Simulation summary

formula & space group & case & functional & remark & E_form [eV] \\
\hline
Pt4Pd3Al & I4/mmm & neutral Al-on-Pd antisite (next to 4 Pd and 8 Pt), 32-atom cell, from the pure elements & rev-vdW-DF2 & doubtful: it includes the strain energy of another functional's geometry & -2.19 \\
IrV2Ti & P42/mmc, no. 131 & neutral vanadium-on-Ir antisite, 32-atom cell, from the pure elements & DFT (PBEsol) & - & 2.35 \\
Mo2W3Nb & P4/mmm, no. 123 & neutral missing Mo atom (v_Mo), 24-atom cell, from the pure elements & r2SCAN+D3(BJ)+SOC & doubtful: it includes the strain energy of another functional's geometry & 4.03 \\
PuRh2 & Fd-3m & neutral Pu vacancy, 24-atom cell, Pu-rich & PET-OMat-S (machine-learned potential) & - & 3.93 \\
YMg4Ca5 & P4/mmm, no. 123 & neutral Ca-on-Mg antisite (Ca_Mg) (site 1 of 2), 40-atom cell, from the pure elements & hybrid DFT (HSE06) & doubtful: it includes the strain energy of another functional's geometry & 0.50 \\
ZrY2MgO6 & P21/c, no. 14 & neutral missing Mg atom (v_Mg), 40-atom cell, from the pure elements & DFT (r2SCAN) & - & 9.99 \\
NiCrSrP2 & I-4m2, no. 119 & neutral C interstitial (C_i), 25-atom cell, from the pure elements & DFT (r2SCAN) & - & 1.14 \\
LuCu2O4 & I41/a & neutral F interstitial, 28-atom cell, from the pure elements & DFT (r2SCAN) & doubtful & 0.28 \\